First-principles data

r²SCAN predicts that H interstitial in amorphous Sn-Zn-O (Sn:Zn = 1:1) (charge +1, hydroxyl O bonded to Zn at 2.01 and 2.01 Å and Sn at 2.17 Å, next O at 1.66 Å from H) (remark: a learned potential made the glass; this method's wavenumbers just missed their lab check) has an O-H stretching vibration wavenumber without anharmonic correction of 3108 1/cm, an O-H bond length of 0.997 Å and a Bader charge of H of 0.65 e. r²SCAN predicts that H interstitial in amorphous Sn-Zn-O (Sn:Zn = 2:1) (charge state -1, H forms a hydroxyl on an O with two Sn neighbours (2.09, 2.14 Å), nearest other O 1.77 Å from H) (remark: a learned potential made the glass; this method's wavenumbers just missed their lab check) has an O-H stretching vibration wavenumber without anharmonic correction of 3142 1/cm, an O-H bond length of 0.995 Å and a Bader charge of H of 0.63 e. r²SCAN gives H interstitial in amorphous In-Sn-Zn-O (In:Sn:Zn = 4:1:1) (charge -1, hydroxyl O bonded to In at 2.21 and 2.23 Å and Zn at 2.25 Å, next O at 1.76 Å from H) (remark: a learned potential made the glass; this method's wavenumbers just missed their lab check) an O-H stretching vibration wavenumber without anharmonic correction of 3456 1/cm, an O-H bond length of 0.978 Å and a Bader charge of H of 0.60 e. r²SCAN gives H interstitial in amorphous In-Sn-Zn-O (In:Sn:Zn = 3:1:2) (q = +1, H attached to an O that binds Zn at 2.03 Å, In at 2.21 Å and In at 2.21 Å, with the second-nearest O 1.65 Å from H) (remark: a learned potential made the glass; this method's wavenumbers just missed their lab check) an O-H stretching vibration wavenumber without anharmonic correction of 2903 1/cm, an O-H bond length of 1.006 Å and a Bader charge of H of 0.61 e. r²SCAN gives interstitial H in amorphous InGaZnO4 (cooling rate of 270 × 10¹² K/s) (charge +1, hydroxyl O bonded to Zn at 1.98 and 1.99 Å and In at 2.13 Å, next O at 1.47 Å from H) (remark: a learned potential made the glass; this method's wavenumbers just missed their lab check) an O-H stretching vibration wavenumber without anharmonic correction of 2461 1/cm. r²SCAN gives H interstitial in amorphous In-La-O (In:La = 5:1) (charge +1, hydroxyl O bonded to In at 2.18 and 2.24 Å and La at 2.68 Å, next O at 1.67 Å from H) (remark: a learned potential made the glass; this method's wavenumbers just missed their lab check) an O-H stretching vibration wavenumber without anharmonic correction of 2934 1/cm, an O-H bond length of 1.006 Å and a Bader charge of H of 0.62 e. r²SCAN gives interstitial H in amorphous In-Ga-Zn oxide (In:Ga:Zn = 5:1:6) (charge +1, as a hydroxyl whose O is bonded to Zn at 1.98 Å, Zn at 2.00 Å, In at 2.20 Å, with the next O 1.6 Å from H) (remark: a learned potential made the glass; this method's wavenumbers just missed their lab check) an O-H stretching vibration wavenumber without anharmonic correction of 2889 1/cm, an O-H bond length of 1.007 Å and a Bader charge of H of 0.63 e.